| formula | space group | case | method | remark | CQ(¹¹⁵In) [MHz] | net spin within the atom's Voronoi cell [electrons] |
|---|---|---|---|---|---|---|
| bixbyite In2O3 | - | defect pair of a C substitutional on O and a F substitutional on O (C_{O}–F_{O}), charge 0, spin 1/2, about C1 symmetry, nucleus: In with 1 C at 2.11 Å and 4 O at 2.14 to 2.28 Å, 2.11 Å from the atom with the most spin | DD-PBE0 on HSE06 geometries | this charge is never the stable one | -457 | 0.006 |
| InGaZnO4 | P2/m, No. 10 | N at an interstitial site (N_{i}), Ga and Zn ordered in rows, charge 0, spin 1/2, about Cs symmetry, nucleus: In with 6 O at 2.11 to 2.26 Å, 2.93 Å from the atom with the most spin, mean of 2 alike | r²SCAN on HSE06 geometries | - | 184 | 0.009 |